{"formula": "amorphous Si3N4, surface groups: 4.3 NH2/nm² + 4.3 NH/nm²", "case": "(cyclopentadienyl)tris(dimethylamido)hafnium adsorbed, 1.16 nm² cell", "xc": "r2SCAN+rVV10", "remark": "a lower, reacted state exists; one patch of a glass that a learned potential made; the slab has a lower form", "harmonic entropy of adsorption (250 °C, 1 bar) [J/(mol K)]": -217}
{"formula": "amorphous HfO2 surface bearing 6.7 OH groups per nm²", "case": "H2O adsorbed on a full inhibitor layer of acetic acid (bound by AcOH + OH* → C2H3O2* + H2O; 6.7 per nm²), 1.19 nm² cell", "xc": "r2SCAN+rVV10", "remark": "one patch of a glass that a learned potential made", "harmonic entropy of adsorption (250 °C, 1 bar) [J/(mol K)]": -142}